Simulation summary

compound & symmetry & system & functional & shear modulus [GPa] & Young's modulus [GPa] \\
\hline
cesium zirconium nitride (CsZr$_5$N$_6$) & P6$_3$/mmc & - & r2SCAN+rVV10 & 99 & 251 \\
Si$_6$N$_7$ & P6/m & - & r²SCAN & 82 & 211 \\
intermetallic CaAl$_3$ & P2$_1$/m & NM calculation & r²SCAN & 38.4 & 93.7 \\
lutetium yttrium molybdenum antimonide (Lu$_3$Y$_3$MoSb$_2$) & P$\bar{6}$2m & - & r²SCAN & 43 & 106 \\
Y2HfO4F2 & P-3m1 & - & r2SCAN+rVV10 & 81 & 210 \\
intermetallic CaPt$_8$ & I4/mmm & - & r²SCAN & 79 & 211 \\
Ta$_2$WSeS$_5$ & Cm & - & r2SCAN+D4 & 33 & 82 \\
intermetallic Sc$_2$Pd$_3$Ga & P$\bar{3}$m1 & - & r²SCAN & 17 & 49 \\
La2ScZr4S10 & C2/m & - & r²SCAN & 49 & 125 \\
LaGe3 & Cmcm & - & r²SCAN & 45 & 111 \\
KHf2N3 & P-3m1 & - & r²SCAN & 88 & 220 \\
Al4SbSiTe3 & P3m1 & - & r2SCAN+D4 & 17 & 43 \\